Calculated properties

Sc15Os5C19 in P-1 by r2SCAN+rVV10 → bulk modulus K 198 GPa